Computed values

## Pt<sub>4</sub>Se<sub>3</sub>S (I-42m)
SG4 results
bulk modulus B<sub>0</sub>: 126 GPa

## Ru<sub>2</sub>CuAl (P4/mmm), lattice parameters set to Pt<sub>2</sub>CuAl values
DFT (r2SCAN) results
average nearest-neighbor distance: 2.643 angstrom
mean Ru-site bond distance (CN = 12): 2.699 angstrom

## Cu<sub>2</sub>CdGeS<sub>2</sub>Se<sub>2</sub> (Fmm2), -1.2% (001) biaxial strain
DFT (PBEsol) results
energy relative to the unstrained structure: 1.539 meV atom⁻¹
average in-plane stress (tensile positive): -0.991 GPa

## BeSiSb<sub>2</sub> (I-42d)
SCAN+rVV10 results
calculated electronic band gap: 0.5 eV

## BiAgBaS3 (P21/m)
DFT (PBEsol) results
average volume per atom: 25 A^3/atom

## TiSe (P63/mmc), -1% uniaxial strain along [0001]
PBEsol+D3(BJ) results
lowest optical phonon frequency at Γ (imaginary shown as negative): 187.3 cm⁻¹

## Ti<sub>2</sub>PdAl<sub>8</sub> (P4/mmm)
SCAN results
remark: doubtful: it includes the strain energy of another functional's geometry
formation energy from the elements: -0.5 eV/atom

## Mg<sub>3</sub>Hg<sub>3</sub>S<sub>4</sub>Se<sub>2</sub> (P4mm)
DFT (PBEsol) results
elastic stiffness constant C<sub>33</sub>: 105.2 GPa
elastic stiffness constant C<sub>44</sub>: 27.81 GPa
polycrystalline Poisson's ratio ν (Hill average): 0.311
polycrystalline longitudinal sound velocity: 4.190 km/s
isotropic aggregate V<sub>S</sub>: 2.195 km/s
Θ<sub>D</sub> (elastic): 269.4 K

## SnGe<sub>5</sub>P<sub>6</sub> (Cm), under 6 GPa
r²SCAN+D3(BJ) results
average volume per atom: 20 A^3/atom

## InGa<sub>5</sub>As<sub>3</sub>Sb<sub>3</sub> (P3m1), +1.6% (0001) biaxial strain
r²SCAN50 results
calculated electronic band gap: 2.3 eV

## Y<sub>3</sub>FeNi<sub>2</sub> (P4/mmm)
hybrid DFT (HSE06) results
remark: without LO-TO splitting
ω<sub>max</sub>(Γ): 207 cm⁻¹

## monoclinic gallium oxide, (010)-plane biaxial strain: +3%, cell clamped out of plane
PET-OMAD-S (machine-learned potential) results
energy relative to the unstrained structure: 21.95 meV atom⁻¹
average in-plane stress (tensile positive): 10.36 GPa

## NbNi<sub>2</sub>Cu (I4/mmm)
DFT (PBEsol) results
Θ<sub>D</sub> (elastic): 401.6 K

## Mg2Cd2STe3 (Cm), -3.6% biaxial strain in the (001) plane, other dimensions held
optB88-vdW results
calculated electronic band gap: 1.3 eV

## Y<sub>3</sub>Mg (Pm-3m), lattice parameters set to Y<sub>3</sub>Al values
AM05 results
N(E) within ~0.2 eV of E<sub>F</sub>: 1.464 states/eV per atom
average Fermi velocity: 2.418 10⁵ m/s

## PdSbAs (Pmn21), +1.6% biaxial strain in the (001) plane
DFT (r2SCAN) results
a-axis lattice constant: 4.014 angstrom
b-axis length: 5.203 angstrom
lattice parameter c: 6.264 angstrom
ρ: 7.695 g/cm3
average nearest-neighbor distance: 2.559 angstrom
min. Pd–1NN distance: 2.515 angstrom

## hafnium oxide (P4<sub>2</sub>/nmc), +3% (110) biaxial strain
B1WC results
calculated direct band gap: 6.009 eV
measured: unstrained HfO2 (phase not stated): smallest direct gap 5.9 eV

## Cu2CdSiSSe3 (Cm)
DFT (r2SCAN) results
electron effective mass m*: 0.13 m₀

## Ba2La2TeS3 (Cm)
DFT (PBEsol) results
bulk modulus B<sub>0</sub>: 58 GPa

## Ga<sub>8</sub>P<sub>3</sub>As<sub>4</sub>Sb (Pm)
GFN1-xTB (tight binding) results
average volume per atom: 24 A^3/atom

## Ir<sub>2</sub>Rh (Immm)
DFT (r2SCAN) results
average volume per atom: 14 A^3/atom

## Na<sub>2</sub>PdS<sub>2</sub> (Cmc2<sub>1</sub>)
r²SCAN+rVV10 results
hole eff. mass (directional harmonic avg.): 1.660 m₀

## LuScAu<sub>2</sub>O<sub>6</sub> (P2/m)
DFT (r2SCAN) results
calculated electronic band gap: 0.4 eV

## FrLiCuPo<sub>2</sub> (I-4m2)
DFT (r2SCAN) results
formation energy from the elements: -0.6 eV/atom

## BeZn<sub>4</sub>Se<sub>5</sub> (R3m)
DFT (PBEsol) results
static relative permittivity: 10

## ScZr3Sn2 (P-4m2)
revTPSS results
remark: doubtful: it includes the strain energy of another functional's geometry
formation energy from the elements: -0.5 eV/atom

## AgAl3 (C2/c), on the lattice of CuAl3
DFT (r2SCAN) results
N(E) within ~0.2 eV of E<sub>F</sub>: 0.330 states/eV per atom

## NaAgF<sub>2</sub> (P6<sub>3</sub>/mmc)
r²SCANh results
calculated electronic band gap: 3.0 eV

## IrIn<sub>6</sub> (P4/mmm), -1.5% (110) biaxial strain
hybrid DFT (HSE06) results
average volume per atom: 24 A^3/atom

## K<sub>2</sub>MgGeSe<sub>4</sub> (I-42m), +3.6% (110) biaxial strain
SevenNet-0 (machine-learned potential) results
energy relative to the unstrained structure: 8.278 meV atom⁻¹
average in-plane stress (tensile positive): 1.259 GPa

## In<sub>4</sub>GaAlP<sub>6</sub> (P3m1)
MN15 results
calculated direct band gap: 2.954 eV

## LuYRu<sub>2</sub>Si<sub>2</sub> (P4mm)
DFT (PBEsol) results
N(E) within ~0.2 eV of E<sub>F</sub>: 0.617 states/eV per atom
G<sub>H</sub>: 63.73 GPa
Young's modulus E in the Hill approximation: 162.2 GPa
elastic stiffness constant C<sub>11</sub>: 223.5 GPa
elastic stiffness constant C<sub>12</sub>: 76.33 GPa
elastic stiffness constant C<sub>13</sub>: 77.47 GPa